Calculated properties

When the complex formed by sulfur on the nitrogen site and a nitrogen vacancy in wurtzite GaN [P6_3mc] (net spin moment: 0 μB for charge +2, 1 μB for charge +1) is calculated with r2SCAN (remark: the pair isn't bound at some charges; such energies were too low in their lab check), the E_opt (vertical), electron photoionization to the conduction band from charge +1 is 1.33 eV and the vertical transition energy for radiative hole capture, initial charge state +1 is 1.03 eV.
We ran binary-encounter-Bethe (BEB) theory on G0W0 levels//ωB97X-D3(BJ) on gaseous TeO2(OH)2 (name: dihydroxodioxotellurium) (remark: not checked against measurements) and found that its incident electron energy at maximum ionization cross section is 90 eV.